Computed values

At the PBEsol on HSE06 geometries level, the point defect Ru_Si in 4H-SiC (4H polytype, charge -1, spin 1/2, on the hexagonal site of Si, about Cs symmetry, nucleus: C with 3 Si at 1.85 to 1.87 Å and 1 Ru at 2.00 Å, 2.0 Å from the atom with the most spin, mean of 2 alike) shows an isotropic ¹³C hyperfine coupling constant of -5.02 MHz, a ¹³C anisotropic hyperfine parameter b (A∥ = a + 2b) of 3.45 MHz and a Voronoi spin population of the atom of 0.043 electrons.
At the HSE06 level, substitutional gallium (Ga_Hf) near the interface in an amorphous HfO2-on-InGaZn4O7 stack, both layers amorphous (1.2 Å from interface 2 in a-HfO2, coordinated by 6 O) (remark: one site in one model; a metastable level; involves a charge at which the stack's own anions bond to each other; this method missed its lab check) shows an E_t − E_v (+1/0), a-InGaZn4O7 of 1.54 eV, a thermodynamic transition level (+1/0), energy below the conduction band minimum of amorphous InGaZn4O7 of 0.93 eV, an E_t − E_v (+1/0), a-HfO2 of 1.52 eV and a thermodynamic transition level (+1/0), energy below the conduction band minimum of amorphous HfO2 of 4.03 eV.
At the CCSD(T)//ωB97X-D3(BJ) level, gaseous La(iPrCp) (name: (isopropylcyclopentadienyl)lanthanum) (remark: not checked against measurements; spin-contaminated) shows a vertical electron detachment energy of the anion of 0.77 eV.
At the ωB97X-D3(BJ) level, gaseous Mg(tBu)2⁻ (doublet, anion of: bis(tert-butyl)magnesium) shows a center-to-ligand Mg-C separation of 2.191 Å and an angle C-Mg-C of 119 degrees.
According to optB88-vdW//rev-vdW-DF2, the reaction CH3CH2I* → C2H5* + I* on Ru(0001) precovered with 1.3 COD per nm² (1.59 nm² cell, cod: 1,5-cyclooctadiene) (remark: not checked against measurements) has a reaction energy with each species adsorbed separately of -1.51 eV.
At the r2SCAN+rVV10 level, an O atom (in C3H10NOSn; bonded to H and Sn, and to Zn of the surface) of the adsorbed product of the step O-SnMe(NMe2)2* + H2O → O-SnMe(NMe2)(OH)* + HNMe2 (earlier: SnMe(NMe2)3 binds at O-H and loses NMe2 as HNMe2) on (0001) face of wurtzite-structure ZnO after hydroxylation, carrying 5.6 OH bridges per nm² (θ = 0.92 nm⁻²) (remark: the slab has an unscreened polarization field; the product may have lower forms) shows a d_O-H of 0.97 Å, a d_O-Sn of 2.12 Å, a d(O–Zn_surf) of 2.05 Å and a height h above the top non-H atom of the adsorbate-free slab of 0.6 Å.
According to r2SCAN+rVV10, the band of the rock of SnH2 bonded to Ge (mixed with the torsion of SnH2 bonded to Ge; one mode per cell) at the reacting site after the step SnH4(g) → SnH3* + H* (at neighbouring atoms of two dimers in one row (bare Si and bare Ge)) on clean 2×1-reconstructed Si(001) surface (in-plane cell area of 2.4 nm²) (remark: the product may have lower forms) has a fraction of the band's vibrational character from the assigned motion of 65 %.
According to LAK on r2SCAN geometries, heavily bismuth-doped β-Ga2O3 (C2/m) with dopants occupying 8.33% of the gallium sites (3.2×10²¹ atoms/cm³) (ordered neutral dopants, site CN = 6 (O neighbors), undoped-host lattice (r2SCAN), w/o SOC) (remark: not checked against measurements; one dopant per cell can't show mixed charge states) has a number of delocalized host-band carriers per dopant atom of 0.00.
According to RPBE//r2SCAN+rVV10, the reaction Al(CF3COO)* + F* + CF3COOH(g) → Al(CF3COO)2* + HF(g) at a top Al atom (originally bonded to 5 F) on α-AlF3(01-12) at the pentacoordinated surface site (surface area of 1.92 nm² per cell) (remark: not checked against measurements; a state may be metastable) has a reaction energy for uptake of the ligand of 1.37 eV.
According to r2SCAN+rVV10, the reaction Mg-O + HCl → Mg-Cl + H-O of one molecule with one Mg-O bond in vitreous MgSiO3 (at one 1.91 Å bond picked for a low transition state, with the attacked Mg bonded to 5 O, and the leaving O to 1 Si and 2 Mg at angles of 88° and 170° to the bond, before the molecule comes) (remark: a learned potential made the glass) has a net Bader charge of the magnesium atom under attack of 1.72 e and a net Bader charge on the departing O of -1.64 e.
At the CCSD(T) with measured sublimation enthalpies level, the reaction 1/2 [Cu(Me-amd)]2(g) + 1/2 chd(g) → Cu(s) + HMe-amd(g) + 1/2 C6H6(g) (HMe-amd: N,N'-dimethylacetamidine, Me-amd: N,N'-dimethylacetamidinate, chd: 1,3-cyclohexadiene) shows a ΔH_298K for the reaction of -0.29 eV.
At the r2SCAN molecular dynamics level, the recoil ejection of Al(OH) from the surface of reconstructed amorphous Al2O3 with OH (Al(OH) launched outward along the surface normal with 17.14 eV, all its atoms at one velocity, 3 Al-O surface bonds, Al 1.63 Å below the highest atom, 1.11 nm² cell at 0 K, single run, the outgoing fragment being the kicked atoms with any ligands still hanging on, minus any that broke away) (remark: a learned potential made the glass) shows a vertical rise of the escaping fragment at 83.8 fs of 3.51 Å.
At the r2SCAN+rVV10 level, wurtzite GaN with Zn on 25% of the cation sites and W on 8.33% of the cation sites (stress-free, one quasi-random Ga32Zn12W4N48 cell) shows a mean bond length of tungsten atoms of 1.874 Å.
At the ωB97M-V//ωB97X-D3(BJ) level, gaseous W(CO)(NO) (name: carbonyl(nitrosyl)tungsten) (remark: spin-contaminated) shows a W 6s component of the MO hosting the attached electron after geometry relaxation of the anion of 63 %, a W 5d component of the MO hosting the attached electron after geometry relaxation of the anion of 11 %, a share of the attached electron's orbital in the relaxed anion not accounted for by the isolated atoms' occupied shells of 19 % and an rms radius of the added electron's orbital at the anion equilibrium geometry of 2.0 Å.
According to RPBE-D3//r2SCAN+rVV10, WCl5 on Si0.5Ge0.5(100) whose Si–Ge dimers carry OH on Si and H on Ge, alternating sides along the row (adsorbed as the whole molecule, 0.82 per square nanometre) (remark: not checked against measurements; the gap nearly closes, so it's sensitive to the cell and method; one random arrangement of the alloy) has an adsorption energy, negative when adsorption is favourable of -1.21 eV.
At the LAK on r2SCAN geometries level, an O atom (bonded to 1 Ga and 2 Zn at 1.82 to 1.93 Å) (the higher in coupling of 2 such) in a-InGaZnO (In:Ga:Zn = 1:2:1) (sample 6, generated by quenching, no defect introduced) (remark: such values missed their lab check; a learned potential made the glass) shows an electric quadrupole coupling constant C_Q of the O-17 nucleus of 5.35 MHz.
At the r2SCAN+rVV10//rev-vdW-DF2 level, the dissociation of adsorbed SiH3Cl into adsorbed SiH2Cl and H on the Si-terminated C54-TiSi2(111) surface precovered with 4.4 CH3CH(CH3)O/nm² (in-plane cell area 1.36 nm²) (remark: the same calculation in rev-vdW-DF2 missed its lab check on clean surfaces' barriers; the surface itself rearranges; the layer rearranges into a higher form than its reference, and a lower one may exist; the layer has a lower arrangement that the search missed; counts from the reactant's rearranged layer; the top may be too high, as its layer is in a higher form than the reactant's; the search may have missed a lower arrangement of the layer) shows a reverse E_a relative to isolated adsorbed products of 0.20 eV.
According to LAK on r2SCAN geometries, InAlP2 (P-4m2) with Te on 1.56% of the P sites (3.4×10²⁰ cm⁻³) (ordered alloy, periodic array of neutral dopants, at the undoped r2SCAN lattice, no spin-orbit coupling) (remark: the same calculation in HSE06 missed its lab check) has a theoretical change in E_g with doping (host-like valence edge to host-like conduction edge) of -0.021 eV.
At the HSE06 level, vacancy-assisted diffusion of substitutional calcium on beryllium sites in wurtzite BeO (space group P63mc, No. 186) (path: the lowest for long-range travel within one plane, charge -2) (remark: a rival form or path lies close; not checked against measurements) shows a pressure derivative of the migration barrier, dE_m/dP of 1.9 Å³, a ∂E_m/∂ε_biax in the (001) plane, tensile strain positive of 10 meV/%, a minimum strain derivative of the migration barrier over orientations, uniaxial stress along [100] (tensile strain positive) of -36 meV/% and a max. dE_m/dε over orientations (uniaxial stress ∥ [100], tensile ε > 0) of 84 meV/%.
At the r2SCAN+rVV10//rev-vdW-DF2 level, the dissociation of adsorbed CH3Br to adsorbed CH3 and Br on Sc/Si-terminated ScSi(010) (unit cell with c < a < b) (remark: not checked against measurements) shows a reaction energy with each species adsorbed separately of -2.83 eV.
At the RPBE//rev-vdW-DF2 level, the Langmuir–Hinshelwood step Al(CH3)3* + NiCl2* → Al(CH3)3Cl* + NiCl* on Ni(111) (remark: this method puts whole depositions too far uphill; a bond is so stretched that an adsorbate may be little more than its pieces) shows a reaction energy with each species adsorbed separately of 0.30 eV.
According to RPBE//r2SCAN+rVV10, the reaction O-H* + InMe2(dmp) → O-InMe2* + NMe2Pr (first ligand exchange; dmp = 3-dimethylaminopropyl) on hydroxylated In2O3 (bixbyite) (111), 3.4 bridging OH/nm^2 (A = 1.78 nm² per surface cell) (remark: r2SCAN+rVV10 missed its lab check on barriers; a higher saddle may lie on the way) has an activation energy from the adsorbed state of 0.79 eV, an E_TS − E(separated reactants) of 1.47 eV and an E_a,rev (from adsorbed products) of 1.64 eV.
According to ωB97M-V/C-PCM//B3LYP-D4, the Sn-O bond-breaking reaction in aqueous etching of Sn silicate by the F⁻ ion (cluster model SnF3-OSi(OH)3) (1 M etchant, 3 more waters treated explicitly, bond from the metal to the incoming group forms first) (remark: this method missed its lab check; no saddle was found, so a constrained structure stands in for it; includes the metal's uptake of water; the metal may hold too few waters; forms with a further bridge, which can be much lower, were left out) has a ΔG(separated reactants → Sn-O cleavage TS3) at 25 °C of -115.5 kJ mol⁻¹.
At the r²SCAN level, an O atom (of a hydroxyl; neighbours Ga at 1.92 Å (which has 5 O), Ga at 1.92 Å (5 O); H at 0.973 Å; 0.97 Å from the defect) at an O vacancy holding two H (charge +2; as one H on metal and a hydroxyl; the missing O was bonded to 2 Ga and 1 Zn; nearest metals Ga at 1.8 Å, Ga at 1.9 Å, Zn at 2.6 Å, Ga at 2.9 Å and Ga at 3.7 Å) in a-InGaZnO (In:Ga:Zn = 1:4:1) (remark: such values missed their lab check; a learned potential made the glass) shows an electric quadrupole coupling constant C_Q of the O-17 nucleus of 7.05 MHz and an asymmetry parameter η of the electric field gradient tensor of 0.53.